Q: What does DFT (r2SCAN) give for tetragonal La₂HfN₂Se₂ in I4/mmm?
A: The bandgap pressure coefficient α_P is -17.8 meV/GPa, the calculated ∂E_g/∂(ln V) is 1.68 eV, the calculated direct band gap deformation potential ∂E_g,dir/∂ln V is 1.68 eV and the K is 94.5 GPa.

Q: What does DFT (r2SCAN) give for cubic calcium ruthenium oxide Ca₄Ru₆O₁₉ in I23?
A: The bandgap pressure coefficient α_P is -15.5 meV/GPa, the calculated ∂E_g/∂(ln V) is 1.63 eV, the calculated direct band gap deformation potential ∂E_g,dir/∂ln V is 1.73 eV, the d(log moment)/d(log volume) is 0.45 and the K is 105 GPa.

Task: estimate the r2SCAN+U result for Mn2NbV3(PO4)6 in P1.
Answer: bandgap pressure coefficient α_P -18.4 meV/GPa, calculated ∂E_g/∂(ln V) 2.49 eV, calculated direct band gap deformation potential ∂E_g,dir/∂ln V 2.53 eV, d(log moment)/d(log volume) 0.10 and K 135 GPa

Task: estimate the r2SCAN+U result for monoclinic Ni₃Ti₃Te₂O₁₆ in Cm.
Answer: bandgap pressure coefficient α_P 0.5 meV/GPa, calculated ∂E_g/∂(ln V) -0.05 eV, calculated direct band gap deformation potential ∂E_g,dir/∂ln V -0.01 eV, d(log moment)/d(log volume) 0.79 and K 119 GPa

Q: What does r2SCAN+rVV10 give for BaHfS3 in Pm-3m?
A: The bandgap pressure coefficient α_P is -20.9 meV/GPa, the calculated ∂E_g/∂(ln V) is 1.75 eV, the calculated direct band gap deformation potential ∂E_g,dir/∂ln V is 2.52 eV and the K is 83.8 GPa.

Task: estimate the DFT (r2SCAN) result for monoclinic strontium silver titanium fluoride SrAg₂TiF₈ in P2/m.
Answer: bandgap pressure coefficient α_P -102 meV/GPa, calculated ∂E_g/∂(ln V) 3.80 eV, calculated direct band gap deformation potential ∂E_g,dir/∂ln V 3.39 eV and K 37.3 GPa

Task: estimate the DFT (r2SCAN) result for Rb3GaO3 in C2/m.
Answer: bandgap pressure coefficient α_P 112 meV/GPa, calculated ∂E_g/∂(ln V) -4.32 eV, calculated direct band gap deformation potential ∂E_g,dir/∂ln V -4.32 eV and K 38.7 GPa

Q: What does DFT (r2SCAN) give for wurtzite-stannite Cu₂MgSiSe₄?
A: The bandgap pressure coefficient α_P is 72.1 meV/GPa, the calculated ∂E_g/∂(ln V) is -4.70 eV, the calculated direct band gap deformation potential ∂E_g,dir/∂ln V is -4.70 eV and the K is 65.3 GPa.

Q: What does DFT (r2SCAN) give for monoclinic ZnP₂S₆ in C2/c?
A: The bandgap pressure coefficient α_P is -26.0 meV/GPa, the calculated ∂E_g/∂(ln V) is 0.73 eV, the calculated direct band gap deformation potential ∂E_g,dir/∂ln V is 0.73 eV and the K is 28.1 GPa.

Q: What does r2SCAN+U+rVV10 give for NiCo2O6 in C2/m?
A: The bandgap pressure coefficient α_P is -41.6 meV/GPa, the calculated ∂E_g/∂(ln V) is 2.00 eV, the calculated direct band gap deformation potential ∂E_g,dir/∂ln V is 2.41 eV, the d(log moment)/d(log volume) is 0.26 and the K is 48.0 GPa.

Q: What does DFT (r2SCAN) give for rhombohedral indium aluminum fluoride In₃Al₂F₉ in R3̄c?
A: The bandgap pressure coefficient α_P is -46.7 meV/GPa, the calculated ∂E_g/∂(ln V) is 0.71 eV, the calculated direct band gap deformation potential ∂E_g,dir/∂ln V is 0.64 eV and the K is 15.2 GPa.

Task: estimate the DFT (r2SCAN) result for Na2SiP2 in Ibam.
Answer: bandgap pressure coefficient α_P 1.1 meV/GPa, calculated ∂E_g/∂(ln V) -0.04 eV, calculated direct band gap deformation potential ∂E_g,dir/∂ln V 0.44 eV and K 34.4 GPa